First-principles data

o-HfO$_2$ (Pca2$_1$), Y$_{Hf}$-Y$_{Hf}$ complex, charge -1, spin 1/2, about C1 symmetry, nucleus: O with 2 Hf at 2.12 to 2.15 Å, 1 O at 2.37 Å and 1 Y at 2.38 Å, with the most spin by r2SCAN on HSE06 geometries (remark: this charge is never the stable one; the electron may be partly the host's own) => quadrupole coupling eQVzz/h of ¹⁷O -9.52 MHz, net spin on the atom (in its Voronoi cell) 0.577 electrons
sapphire (Al$_2$O$_3$), C$_{O}$-Cl$_{O}$ complex, charge 0, spin 1/2, about C1 symmetry, nucleus: O with 4 Al at 1.86 to 1.96 Å, 2.69 Å from the atom with the most spin by r2SCAN on HSE06 geometries => quadrupole coupling eQVzz/h of ¹⁷O 2.15 MHz, net spin on the atom (in its Voronoi cell) 0.041 electrons